{"formula": "ordered W₀.₅Mo₀.₅N", "sg": "Pmm2, #25", "case": "+1.5% uniaxial strain along [010], other dimensions held", "xc": "r2SCAN", "remark": "without LO-TO splitting", "highest phonon wavenumber at q = 0 (without LO–TO splitting) [cm⁻¹]": 579}
{"formula": "LuBiSc₂O₆", "sg": "P4/mmm, #123", "xc": "LDA", "formation enthalpy [eV/atom]": -2.81}
{"formula": "lead(II) zirconate", "sg": "P4mm, #99", "xc": "PBE", "density ρ [g cm⁻³]": 7.683, "mean nearest-neighbour distance [Å]": 2.147, "unit-cell parameter a [Å]": 4.161, "unit-cell parameter c [Å]": 4.323, "shortest distance between lead and a neighbouring atom [Å]": 2.573, "measured": "PbZrO3 (Pbam): density = 8.3 g/cm³"}
{"formula": "MoNbS4", "sg": "P-6m2", "case": "-1.2% biaxial strain in the (0001) plane", "xc": "PBE+D3(BJ)", "lowest ω_opt(Γ) (< 0 if imaginary) [cm⁻¹]": 31.40}